clean Ru(0001), surface Ru atom (bonded to 9 Ru, and to Cl of the adsorbate; level with the adsorbate-free surface's top heavy atom; one of 3 alike) beside reacted ClF3 (split into Cl (on Ru) and 3 × F (on Ru)), adsorbed at a surface density of 0.99 × 10¹⁴ per cm²; r²SCAN on r²SCAN+rVV10 geometries (remark: other products may be lower); Bader charge on Ru in the ground state: 0.10 e; Bader charge on Ru in the core-hole state, including the charge of the hole: -0.19 e